formula; space group; theory; result; experiment
ThTe4; P4/nmm; rev-vdW-DF2; "density ρ 7.73 g/cm³; energy above the lowest-energy combination of other phases 38 meV per atom; density of states at the Fermi level 0.47 per eV per atom"; -
CaLaPdH5; I4mm; r²SCAN; "density ρ 5.11 g/cm³; energy above the lowest-energy combination of other phases 27 meV per atom; E_coh 3.36 eV atom⁻¹; density of states at the Fermi level 0.10 per eV per atom"; -
TaH (tantalum monohydride); P4/nmm; GGA-PBEsol; "density ρ 15.02 g/cm³; density of states at the Fermi level 0.19 per eV per atom"; TaH (phase not stated): density = 15.1 g/cm³ (298 K)
La2Ge; I4/mcm; GGA-PBE; "density ρ 6.30 g/cm³; energy above the lowest-energy combination of other phases 89 meV per atom; E_coh 4.62 eV atom⁻¹; density of states at the Fermi level 1.33 per eV per atom"; -
K2CO3 (dipotassium carbonate); P2_1/c; r²SCAN; "density ρ 2.47 g/cm³; energy above the lowest-energy combination of other phases -274 meV per atom; E_coh 4.89 eV atom⁻¹"; density = 2.43 g/cm³ (monoclinic, given as specific gravity)
BaEuSiO4; Pnma; r²SCAN; "density ρ 6.16 g/cm³; energy above the lowest-energy combination of other phases -8 meV per atom; E_coh 6.15 eV atom⁻¹"; -
CaAsN; Pnma; r²SCAN; "density ρ 4.46 g/cm³; E_coh 3.87 eV atom⁻¹; density of states at the Fermi level 0.039 per eV per atom"; -
NiMn2F6; R3; PBE+U; density ρ 3.63 g/cm³; -
Bi2InTe4I; C2/m; r²SCAN; "density ρ 6.79 g/cm³; energy above the lowest-energy combination of other phases 51 meV per atom; E_coh 2.49 eV atom⁻¹"; -
Rb4Bi2O5; P2_1/m; r2SCAN+rVV10; "density ρ 5.43 g/cm³; energy above the lowest-energy combination of other phases 9 meV per atom; E_coh 3.57 eV atom⁻¹"; -
Li2PtZn; F-43m; GGA-PBEsol; "density ρ 8.51 g/cm³; density of states at the Fermi level 0.27 per eV per atom"; -
Ta5Ge3; I4/mcm; r²SCAN; "density ρ 14.15 g/cm³; energy above the lowest-energy combination of other phases 21 meV per atom; E_coh 6.82 eV atom⁻¹; density of states at the Fermi level 0.41 per eV per atom"; -
BaGa2SiSe6; P1; r²SCAN; "density ρ 4.80 g/cm³; energy above the lowest-energy combination of other phases -1 meV per atom; E_coh 3.81 eV atom⁻¹"; BaGa2SiSe6 (trigonal, R3): density = 4.984 g/cm³ (X-ray density)
Ba2P; Pnma; r²SCAN; "density ρ 4.79 g/cm³; energy above the lowest-energy combination of other phases 92 meV per atom; E_coh 3.43 eV atom⁻¹; density of states at the Fermi level 0.15 per eV per atom"; -
Hf2Ti4CN; Immm; r²SCAN; "density ρ 7.85 g/cm³; E_coh 6.29 eV atom⁻¹; density of states at the Fermi level 0.606 per eV per atom"; -
Na2SiS3; Cmc2_1; r²SCAN; "density ρ 1.97 g/cm³; energy above the lowest-energy combination of other phases 32 meV per atom; E_coh 3.78 eV atom⁻¹"; -
NaCaBi; Pnma; r²SCAN; "density ρ 4.56 g/cm³; energy above the lowest-energy combination of other phases 34 meV per atom; E_coh 2.62 eV atom⁻¹"; -
Na3Ba3Bi2Sb; P-62m; r2SCAN+rVV10; "density ρ 5.23 g/cm³; energy above the lowest-energy combination of other phases 4 meV per atom; E_coh 3.00 eV atom⁻¹"; -
Ta6PdAl; Pm-3; r2SCAN+rVV10; "density ρ 14.78 g/cm³; energy above the lowest-energy combination of other phases 74 meV per atom; E_coh 7.43 eV atom⁻¹; density of states at the Fermi level 1.31 per eV per atom"; -
BaCa3Zr4O12; R3; r²SCAN; "density ρ 5.02 g/cm³; energy above the lowest-energy combination of other phases 13 meV per atom; E_coh 6.84 eV atom⁻¹"; -
ScIrSb; Pnma; r²SCAN; "density ρ 10.25 g/cm³; energy above the lowest-energy combination of other phases 87 meV per atom; E_coh 5.45 eV atom⁻¹; density of states at the Fermi level 0.42 per eV per atom"; -
CsMg2BiTe; I4mm; r2SCAN+rVV10; "density ρ 4.87 g/cm³; energy above the lowest-energy combination of other phases -21 meV per atom; E_coh 2.76 eV atom⁻¹"; -
AsP; R3m; r²SCAN; "density ρ 3.33 g/cm³; E_coh 3.07 eV atom⁻¹"; -
BaTe2Br; Cmcm; r2SCAN+rVV10; "density ρ 5.79 g/cm³; energy above the lowest-energy combination of other phases 47 meV per atom; E_coh 3.63 eV atom⁻¹; density of states at the Fermi level 0.17 per eV per atom"; -